Computed values

According to PBEsol, Ba2TiO4 in I4/mmm has a harmonic average of the effective mass of holes over crystal directions of 1.252 m₀.